Computed values

Crystal; Symmetry; Functional; Absorption of a small sphere in water (400 to 700 nm) [μm²/μm³]; Absorption of a small sphere in water (700 to 1350 nm) [μm²/μm³]
AuPt2Ba6; P-31m, No. 162; r2SCAN+rVV10; 43; 9.0
Zn9Au2Zr3; Immm, No. 71; r2SCAN; 18; 5.0
AlZn2AuY4; R-3m, No. 166; r2SCAN; 16; 6.7
SnGaPd2Sr; P4/nmm, No. 129; r2SCAN; 36; 5.0
Pt8Ti; I4/mmm, No. 139; r2SCAN; 8.9; 3.2
Sn5Pr3; Cmcm, No. 63; r2SCAN; 12; 4.6
Y8C3OS4; R-3m; r2SCAN; 14; 18
Zn5Cu5Ba2; Pmmm, No. 47; r2SCAN; 24; 3.3
pentamagnesium digallide (Mg5Ga2); Ibam, No. 72; r2SCAN; 7.3; 2.5
InTa3C; Cmcm, No. 63; r2SCAN; 13; 4.7
Zr2Cu; C2/m; r2SCAN; 15; 3.9
Ag2PdSr4; C2/m, No. 12; r2SCAN; 47; 6.9
AlCu3Sc2; P63/mmc, No. 194; r2SCAN; 24; 5.1
Co3MgSc4; P4/mmm, No. 123; r2SCAN; 14; 6.7
Ga4PtNiSc2; Amm2, No. 38; r2SCAN; 15; 5.4
Ga2Zr6B; P-62m, No. 189; r2SCAN; 16; 4.5